1. ruthenium tetraoxide in C2/c, uniaxial strain ε = +1.5% along [100]: MACE-MPA-0+D3(BJ) (machine-learned potential) average volume per atom 15.6 Å^3/atom